compound	space group	system	theory	remark	result
gaseous butanol (BuOH)	-	O atom (bonded to H and C), single molecule in vacuum	HSE06 ΔSCF on r2SCAN+rVV10 geometries	-	core-level O 1s binding energy (from the vacuum level, calibrated to one measured line) 538.64 eV; core-level O 1s binding-energy shift (relative to O bonded to 2 H in gaseous H2O) -1.26 eV
monoclinic ZrO2	P21/c	F on O's site next to N on O's site, in its lowest form at each charge	HSE06	the pair may not be bound; its two charges lie on unlike sites or axes; not checked against measurements	transition level above valence band (+3/0) 1.65 eV; pressure coefficient of the transition level's height above the valence band (+3/0) -6 meV/GPa; pressure coefficient of the transition level's depth below the conduction band (+3/0) 2 meV/GPa
reaction Al(C2H5)2(acac)* → Al(C2H5)(acac)* + C2H5* on Al-terminated θ-CuAl2(001)	-	acac: acetylacetonate	RPBE//rev-vdW-DF2	this method puts whole depositions too far uphill	reaction energy (each species adsorbed separately) -0.41 eV
an extra Rb atom in organosilicate glass (SiCOH) with two methyl groups to three Si	-	charge +1, Fermi level at mid-gap, mean over cells' lowest sites	r2SCAN+rVV10 on r2SCAN geometries	not checked against measurements; the glass is a bond-switching model	solution energy (against bulk Rb) -2.32 eV; solution energy (against a free Rb atom) -3.14 eV
amorphous InGaZnO4 of low density (5.53 g/cm³)	-	O atom (bonded to 2 In and 1 Ga; to 1 In, 1 Ga and 1 Zn without the defect; 2.53 Å from the defect) at an O vacancy holding one H (charge +1; as H on metal; the missing O was bonded to 2 In and 1 Zn; nearest metals In at 1.9 Å, In at 2.0 Å, In at 3.2 Å, Zn at 3.4 Å and In at 3.4 Å)	HSE06 on r2SCAN geometries	such values missed their lab check; a learned potential made the glass; includes a lasting rearrangement of the glass	quadrupole coupling C_Q of ¹⁷O 6.07 MHz
OH_ad → H_ad + O_ad on RhSi(011) (MnP-type, Si-terminated, axes b < a < c)	-	-	rev-vdW-DF2	not checked against measurements	reaction energy (each species adsorbed separately) 1.08 eV
elementary step Al(CH$_2$CHCH$_2$)(CH$_3$)* → Al(CH$_2$CHCH$_2$)* + CH$_3$* on RhAl(110) with mixed Al/Rh termination	-	-	r2SCAN+rVV10//rev-vdW-DF2	the same calculation in rev-vdW-DF2 missed its lab check	activation barrier from the adsorbed reactant 1.05 eV
e + TiH → Ti+ + H- + e (ion-pair production, gas phase)	-	-	ωB97M-V//ωB97X-D3(BJ)	not checked against measurements; unsure, as CCSD(T) disagrees	thermochemical threshold energy at 0 K 8.11 eV